Computed values

crystal, symmetry, theory, atomic volume [Å^3/atom]
HfNb2VO8, Pmmm, PBEsol, 11.5
Mg2SnGe5O8, Pm, PBEsol, 13.4